Ta$_{2}$V$_{3}$Si in P6$_{3}$/mmc ((0001)-plane biaxial strain: +1.5%) was studied in r²SCAN, where its atomic volume equals 14.8 Å³/atom.
Within PET-OMat-S (machine-learned potential), ordered Mg$_{0.5}$Hg$_{0.5}$Se in R3m ((10$\bar{1}$0)-plane biaxial strain: -1%) is found to have an atomic volume of 28.5 Å³/atom.